Simulation summary

Q: What does r²SCAN give for Na2BaSi2O6 (P21) (remark: signs depend on the cell's orientation)?
A: The linear electrooptic coefficient r32 (ionic term) is 0.53 pm/V, the linear electrooptic coefficient r12 (ionic term) is -0.30 pm/V, the linear electrooptic coefficient r52 (ionic term) is 0.30 pm/V, the linear electrooptic coefficient r61 (ionic term) is -0.15 pm/V, the linear electrooptic coefficient r43 (ionic term) is 0.20 pm/V and the linear electrooptic coefficient r22 (ionic term) is 0.00 pm/V.

Task: estimate the r²SCAN + SOC result for holes in RbPaF6 (Cmme) (remark: The holes are so heavy that they may hop rather than move in bands, which the calculation assumes).
Answer: Seebeck coefficient at 600 K and a carrier concentration of 1e+18 cm⁻³ 831 μV K⁻¹, Seebeck coefficient at 600 K and a carrier concentration of 1e+19 cm⁻³ 633 μV K⁻¹, Seebeck coefficient at 600 K and a carrier concentration of 1e+20 cm⁻³ 435 μV K⁻¹ and Seebeck coefficient at 600 K and a carrier concentration of 1e+21 cm⁻³ 236 μV K⁻¹

Task: estimate the r²SCAN+rVV10 result for PtO₂(O₂) (C2/m).
Answer: mean onsite force constant of the platinum atoms 691 N/m and mean onsite force constant of the oxygen atoms 344 N/m

Q: What does r²SCAN give for Sr₂AgSbO₆ (P2₁/c) (at a temperature of 600 K)?
A: The intragrain lattice thermal conductivity along a for a grain size of 100 nm is 2.5 W m-1 K-1, the lattice thermal conductivity along the b axis within a single 100 nm grain is 2.1 W m-1 K-1 and the intragranular κ_lat along the c axis (grain size 100 nm) is 1.8 W m-1 K-1.